MgCrP2O7 (C2) by r2SCAN+U (remark: the crystal is unstable) → energy given off in reacting with ice 0.76 eV per molecule
VP2O7 (Fdd2) by r2SCAN+U (remark: the crystal is unstable) → energy given off in reacting with ice 0.31 eV per molecule
AlVO3 (R3c) by r2SCAN+U (remark: the crystal is unstable) → energy given off in reacting with ice 0.72 eV per molecule
rhombohedral LaAlO3 (R-3c) by DFT-r2SCAN → energy given off in reacting with ice 0.12 eV per molecule, mass that the first step takes up from ice 16.8 %
Y3Ga3Cr2O12 (Ia-3d) by r2SCAN+U → energy given off in reacting with ice 0.04 eV per molecule
La3Al5O12 garnet by DFT-r2SCAN (remark: the crystal is unstable) → energy given off in reacting with ice 1.70 eV per molecule
Be2AlNbO6 (R-3) by DFT-r2SCAN (remark: the crystal is unstable) → energy given off in reacting with ice 0.72 eV per molecule
SrLaAlTiO6 (F-43m) by DFT-r2SCAN (remark: the crystal is unstable) → energy given off in reacting with ice 0.18 eV per molecule
Sr3Cr2Si3O12 (Ia-3d) by r2SCAN+U (remark: the crystal is unstable) → energy given off in reacting with ice 1.05 eV per molecule
V2SiO5 (Fddd), species: ice, start: crystal by r2SCANh → energy given off in reacting with ice 0.11 eV per molecule, mass that the first step takes up from ice 8.6 %
BaLaAlSiO6 (F-43m) by DFT-r2SCAN (remark: the crystal is unstable) → energy given off in reacting with ice 1.32 eV per molecule
BaCr2O4 (Pmmn) by r2SCAN+U → energy given off in reacting with ice 0.30 eV per molecule